Sc(CH3NCH2)(N(CH3)2)2 adsorbed on Sc/Si-terminated ScSi(010) (axes c < a < b) was studied in rev-vdW-DF2 (remark: the program warned about an electronic state), where its shortest interfacial Sc–Si bond, adsorbate Sc to surface Si equals 2.62 Å, its shortest bond from adsorbate Sc to surface Sc equals 3.19 Å, its shortest interfacial C–Sc bond, adsorbate C to surface Sc equals 2.41 Å, its shortest interfacial N–Sc bond, adsorbate N to surface Sc equals 2.22 Å, its scandium–carbon bond length in the adsorbate equals 2.29 Å and its longest Sc–N bond in the adsorbed species equals 2.23 Å.